Simulation summary

## cubic spinel Ga2ZnO4
GLLB-SC results
calculated band gap in GLLB-SC: 4.76 eV

## trigonal In2ZnNaKO5 in P3m1
GLLB-SC results
calculated band gap in GLLB-SC: 3.44 eV